1. trigonal NbSiC2 in P3m1, No. 156, uniaxially strained by -2.4% along [0001]: DFT-PBEsol volume 11.9 Å³/atom
2. monoclinic Cd6S3Se2Te in Cm, No. 8: PBE+D4 hole mass (harmonic mean over directions) 0.253 m_e
3. orthorhombic Pd5NiGe3 in Amm2, No. 38, ε_biax = -0.8% in the (001) plane: BLYP density of states within about 0.2 eV of the Fermi level 0.239 states/eV per atom
4. trigonal ordered In0.75Al0.25Sb0.25As0.75 in P3m1, No. 156: DFT-r2SCAN (remark: without LO-TO splitting) highest zone-center phonon 314 cm-1
5. GaAl3S4 in I-42m, at 7.5 GPa: DFT-r2SCAN density of states within about 0.2 eV of the Fermi level 0.080 states/eV per atom
6. monoclinic Fe3Ni3B2 in P21, No. 4: DFT-PBE volume 9.6 Å³/atom
7. orthorhombic CoNiCuAl3 in Amm2, No. 38: LAK computed band gap 0.00 eV
8. monoclinic Sb2S3 in C2/m, No. 12: DFT-r2SCAN (remark: doubtful: it includes the strain energy of another functional's geometry) formation energy -0.25 eV/atom [experiment: Sb2S3 (orange): formation enthalpy -147.3 kJ/mol]
9. hexagonal ZrWC2 in P-6m2, No. 187, +2% biaxial strain in (0001), no Poisson relaxation: revPBE density of states within about 0.2 eV of the Fermi level 0.678 states/eV per atom, mean Fermi velocity 2.836 10⁵ m/s, energy relative to the unstrained cell 16.69 meV/atom, mean in-plane stress, positive in tension 11.08 GPa
10. orthorhombic FeCo2Ni in Cmmm, No. 65, ε_biax = -1.5% in the (001) plane: DFT-r2SCAN magnetic moment 1.78 μB/atom
11. NbW2Mo in Cmm2: LDA (VWN) density of states within about 0.2 eV of the Fermi level 0.425 states/eV per atom, mean Fermi velocity 7.332 10⁵ m/s
12. Pb2SnTiO6 in P4/mmm: DFT-PBE formation energy -1.82 eV/atom